{"compound": "VMo₇", "space_group": "P4/mmm", "method": "HSE06 hybrid DFT", "density of electronic states g(E) within roughly 0.4 eV on either side of the Fermi level [states/eV per atom]": 0.406}
{"compound": "ordered NbAs₀.₅P₀.₅", "space_group": "Imm2", "system": "(010) surface, 15.3 Å film", "method": "r2SCAN meta-GGA", "mean nearest-neighbour (NN) spacing [Å]": 2.534, "height difference between the highest and lowest nuclei in the film [Å]": 13.86, "shortest interatomic distance d_min [Å]": 2.361}
{"compound": "Sc₄SiTe₃", "space_group": "I4/mmm", "system": "Se_Te center (site 1 of 2), 1 in 15", "method": "DFT-LDA", "density of electronic states g(E) within roughly 0.4 eV on either side of the Fermi level [states/eV per atom]": 0.481}
{"compound": "HfZrMoZn", "space_group": "P4mm", "system": "Zr-site vanadium, 1 in 8", "method": "HSE06 hybrid DFT", "remark": "doubtful: it includes the strain energy of another functional's geometry", "energy of substitution [eV]": 0.62}